Computed values

When H2O2/HF oxidation of the Ge-Ge bond in Ge(GeH3)2(OH)-GeH3, a cluster model of germanium, in water (3 further explicit waters, etchant at 1 mol/L, its parts already together, multistep oxidation) is calculated with r2SCAN-D4/SMD//B3LYP-D4 (remark: this method missed its lab check; the change with temperature is unreliable; ωB97M-V's barriers for Ge and SiGe are far above those from measured etch rates), the log10 of the per-bond transition state theory rate in s⁻¹ at 80 °C with 1 M preformed etchant complex is -3.0.